Calculations on a (10$\bar{1}$1) slab of Cu$_{3}$Al$_{2}$ [R$\bar{3}$m, #166] (4.7 Å thick) with DFT-r2SCAN yield a DOS near E$_{F}$ (about ±0.2 eV) of 0.423 states/eV per atom. With r2SCAN+SOC, we obtain for a (010) slab of Y$_{4}$CuIn [P2$_{1}$/m, #11] (13.9 Å thick) a DOS near E$_{F}$ (about ±0.2 eV) of 1.046 states/eV per atom. With PBEsol+SOC, we obtain for U$_{2}$Co$_{2}$Al [P4/mbm, #127] a DOS near E$_{F}$ (about ±0.2 eV) of 1.807 states/eV per atom. Calculations on a (110) slab of Ta$_{3}$VW$_{4}$ [P4/mmm, #123] (11.2 Å thick) with r2SCAN+D3(BJ)-ATM+SOC (remark: doubtful) yield a DOS near E$_{F}$ (about ±0.2 eV) of 0.819 states/eV per atom.